Computed values

At the ωB97M-V//ωB97X-D3(BJ) level, the gas-phase dissociative electron attachment e⁻ + GeF(NH2) → Ge(NH2)⁻ + F (remark: not checked against measurements) shows a thermochemical threshold energy at 0 K of 5.36 eV.

According to B2GP-PLYP-D3(BJ)//ωB97X-D3(BJ), the gas-phase ion-pair formation e⁻ + CF3CH=CF2 → CF3CCF2⁺ (rearranged) + H⁻ + e⁻ (parent molecule: 1,1,3,3,3-pentafluoropropene) (remark: not checked against measurements) has a thermochemical threshold energy at 0 K of 12.19 eV.

At the r²SCAN-D4//ωB97X-D3(BJ) level, the gas-phase ion-pair formation e⁻ + AlMe2(CF3) → AlMe(CF3)⁺ (rearranged) + CH3⁻ + e⁻ (remark: not checked against measurements) shows a thermochemical threshold energy at 0 K of 9.39 eV.

According to B2GP-PLYP-D3(BJ)//ωB97X-D3(BJ), the electron-induced heterolytic cleavage MnO2 → MnO⁺ + O⁻ in the gas phase (remark: not checked against measurements; spin-contaminated) has a thermochemical threshold energy at 0 K of 11.26 eV.